First-principles data

r²SCAN predicts that LiIrS2 (space group R-3m) has a formation energy per atom of -0.83 eV/atom.